First-principles data

Formula & Space group & System & Functional & Result \\
\hline
Cr5B2Si & No. 140 & - & WC & electronic density of states near the Fermi level (within about 0.4 eV) 0.994 states/eV per atom \\
BiRb6As & No. 123 & at 1.5 GPa & PBE+D3(BJ) & CBM effective mass 0.11 m0 \\
PtPdSe2S2 & P-1 & - & PBE0@PBE & computed minimum direct band gap 2.260 eV \\
selenospinel Rh2CuSe4 & - & - & rSCAN & electronic density of states near the Fermi level (within about 0.4 eV) 0.449 states/eV per atom \\
AlSc4N5 & No. 139 & - & PBE & lowest q = 0 optical phonon frequency ν_opt (minus sign if imaginary) -86.92 1/cm \\
Ta2HfVSi2 & No. 38 & at 6 GPa & optB88-vdW & electronic density of states near the Fermi level (within about 0.2 eV) 0.678 states/eV per atom \\
BiSbSe3 & - & 2D sheet, -2% biaxial strain in its plane & LDA & strain energy Es 7.152 meV per atom; average in-plane stress (tensile positive) -2.118 N/m \\
MoZr3N4 & No. 65 & +0.75% uniaxial strain along [010] & PBEsol & electronic density of states near the Fermi level (within about 0.2 eV) 0.313 states/eV per atom; strain energy Es 1.097 meV per atom; uniaxial tensile stress (negative in compression) 4.221 GPa \\